crystal & space group & case & theory & result \\
\hline
Bi$_{2}$TeSe$_{2}$ & Pnma & gap: HSE06, wavelength: 589, thickness: 500 & an independent-particle absorption spectrum (r2SCAN, shifted to HSE06's gap) & computed energy of the absorption threshold above the fundamental gap 0.17 eV; real refractive index (589 nm) 5.30; optical anisotropy Δn (589 nm) 1.469 \\
AlYN$_{2}$ & Pna2$_{1}$ & - & an independent-particle absorption spectrum (r2SCAN, shifted to HSE06's gap) & computed energy of the absorption threshold above the fundamental gap 0.57 eV; optical anisotropy Δn (589 nm) 0.058; real refractive index (589 nm) 2.33 \\